According to DFT (PBEsol), the (001) surface of FeSb2 (Pnnm) (7.8 Å film) (remark: doubtful) has a surface energy of 1.30 J m⁻².